Calculated properties

SevenNet-0 (machine-learned potential) gives monoclinic SnSrCs<sub>2</sub>GeSe<sub>4</sub> [Cm, No. 8] a formation enthalpy of -1.07 eV atom⁻¹.

r²SCAN+SOC predicts that orthorhombic Pd<sub>14</sub>NbTi [Cmmm, No. 65] (remark: doubtful: it includes the strain energy of another functional's geometry) has a formation enthalpy of -0.35 eV atom⁻¹.

HSE06 gives orthorhombic MoTi [Pmmn, No. 59] (remark: doubtful: it includes the strain energy of another functional's geometry) a formation enthalpy of -0.05 eV atom⁻¹.

HSE06 gives Sc6PtSeS [P-6] a formation enthalpy of -1.08 eV atom⁻¹.